First-principles data

Within optB86b-vdW on r²SCAN geometries, vacancy-mediated migration of Pt in niobium disilicide (P6$_{2}$22) (substitutional on the Nb site, paired with V_Nb) (remark: not checked against measurements; an upper bound; activation energies built on it missed their lab check) is found to have a migration barrier (along [001]) of 4.73 eV, a upper bound on the migration barrier (in all three dimensions) of 5.13 eV and a top of the highest hop in which the guest moves (above the lowest guest-vacancy pair) of 3.73 eV. Migration of the Mo interstitial in alpha-quartz germanium oxide (P3$_{1}$21) (path: the lowest for long-range travel along one line, charge +2) was studied in DFT-r2SCAN (remark: a rival form or path lies close; not checked against measurements), where its migration volume (positive if pressure raises the barrier) equals -5.0 Å³.